DFT results

Crystal & Space group & Theory & Computed band gap [eV] \\
\hline
GaAlN2 & #115 & DFT-PBEsol & 2.69 \\